First-principles data

formula; symmetry; theory; energy of formation [eV/atom]
rubidium magnesium mercury fluoride Rb2MgHgF6; Fm-3m; r2SCAN; -2.86